Computed values

Q: What does DFT (PBEsol) give for GaMgNi2 in P42/mmc?
A: The ΔHf is -0.31 eV per atom.

Task: estimate the DFT-LDA result for ordered Cd0.2Hg0.8Se in I-4 (remark: doubtful: it includes the strain energy of another functional's geometry).
Answer: ΔHf -0.23 eV per atom

Q: What does revTPSS give for Se5Sn6Te in P-3m1 (remark: doubtful: it includes the strain energy of another functional's geometry)?
A: The ΔHf is -0.46 eV per atom.

Task: estimate the r2SCAN+rVV10 result for Na4HgP2 in R-3m (remark: doubtful: it includes the strain energy of another functional's geometry).
Answer: ΔHf -0.45 eV per atom

Q: What does hybrid DFT (HSE06) give for Bi2LaMgNi2 in P-3m1?
A: The ΔHf is -0.53 eV per atom.

Task: estimate the DFT (r2SCAN) result for CrO4Sc in I41/amd (initial structure Fddd).
Answer: ΔHf -2.67 eV per atom

Q: What does DFT-LDA give for IrSnTe4 in P2/m (remark: doubtful: it includes the strain energy of another functional's geometry)?
A: The ΔHf is -0.24 eV per atom.

Task: estimate the optB86b-vdW result for Au5Mo in Cmmm (remark: not the ground state; doubtful: it includes the strain energy of another functional's geometry).
Answer: ΔHf 0.26 eV per atom

Q: What does HSE06+D3(BJ) give for C10H8Cl2AuI2N2 in P-1 (remark: doubtful: it includes the strain energy of another functional's geometry)?
A: The ΔHf is -0.02 eV per atom.

Task: estimate the DFT (PBEsol) result for C2GaNb4 in R-3m.
Answer: ΔHf -0.55 eV per atom

Q: What does hybrid DFT (HSE06) give for NaOS2V2 in P4/mmm?
A: The ΔHf is -1.75 eV per atom.

Task: estimate the WC result for SSeTe2Zn4 in Aem2 (remark: doubtful: it includes the strain energy of another functional's geometry).
Answer: ΔHf -0.55 eV per atom

Task: estimate the RPA@r2SCAN result for Ni5S in C2/m (remark: doubtful: it includes the strain energy of another functional's geometry).
Answer: ΔHf 0.02 eV per atom

Q: What does MACE-MPA-0 (machine-learned potential) give for InPb2 in I4/mmm?
A: The ΔHf is 0.01 eV per atom.

Q: What does DFT-LDA give for AuGeSn2Sr in I4mm (remark: doubtful: it includes the strain energy of another functional's geometry)?
A: The ΔHf is -0.48 eV per atom.

Task: estimate the rev-vdW-DF2 result for MoSeTe in P1.
Answer: ΔHf -0.38 eV per atom